r²SCAN+rVV10 run on C12H17PS (No. 1) finished: splitting of the top two valence bands = 0.02 eV
r²SCAN+U+rVV10 run on AgCoI4 (I-4) finished: ΔHf = -0.15 eV per atom
r²SCAN run on InNi2Sc (No. 194) finished: mean atoms-in-molecules (AIM) charge on Sc = 1.57 e, mean atoms-in-molecules (AIM) charge on Ni = -0.80 e, mean atoms-in-molecules (AIM) charge on In = 0.04 e
r²SCAN+rVV10 run on brannerite-type MgO6V2 finished: V–O nearest-neighbor distance = 1.62 angstrom, Mg–O nearest-neighbor distance = 2.03 angstrom
HSE06 run on Fr2CuBrCl6 (I4/mmm) finished: calculated lowest direct bandgap = 1.42 eV, calculated Eg (with SOC) = 1.33 eV, calculated direct band gap with SOC = 1.33 eV
r²SCAN+rVV10 run on GeLa4S3 (No. 139) finished: electric field gradient (EFG) Vzz at germanium nuclei = -2.28 ×10²¹ V/m², germanium electric field gradient (EFG) asymmetry parameter = 0.00, absolute value of the nuclear quadrupole coupling constant of germanium = 10.8 MHz, highest pure quadrupole resonance frequency of germanium = 1.80 MHz
r²SCAN+rVV10 run on C8N4S3 (No. 14) finished: hole eff. mass (5° from ab-plane normal) = 2.4 mₑ, effective hole mass along a direction 5° from the a axis = 3.4 mₑ, effective mass of holes in the b direction = 3.7 mₑ
r²SCAN run on Si3Y3Zn2 (No. 63) finished: interband ε2 averaged over 800–2500 nm = 26
r²SCAN run on Ir2Sn4Sr3 (No. 12) finished: density of electronic states at εF = 0.51 per eV per atom
r²SCAN run on Al2S2Se2Zn (No. 6) finished: G = 25.4 GPa, modulus of elasticity = 63.9 GPa, Poisson's ratio ν = 0.26, ρ_calc = 3.51 g/cm³, inverse volume compressibility = 43.3 GPa, universal anisotropy factor AU = 0.49
r²SCAN with spin–orbit coupling run on C6H9Cl3N2O5Sn (No. 2) finished: VB spin splitting = 0.00 meV, VB spin-splitting coefficient α = 0.00 eV Å, energy separation of the spin-split conduction bands = 0.00 meV, linear spin-splitting coefficient of the conduction band = 0.00 eV Å
r²SCAN run on Na3Sr2F7 (I4/mmm) finished: volume per atom = 19.6 A^3/atom